Calculated properties

1. MgF2(110), top Mg atom (originally bonded to 5 F) carrying 2 dmae (the surface has 2 F fewer; dmae = 2-dimethylaminoethoxide), 1.58 nm² cell: r2SCAN+rVV10 (remark: a state may be metastable) Bader partial charge on the magnesium atom 1.78 e, net Bader charge of all ligands -1.68 e, outward atomic displacement of Mg 0.08 Å, length of the shortest bond between Mg and a surface atom 1.92 Å, number of remaining Mg–surface bonds 3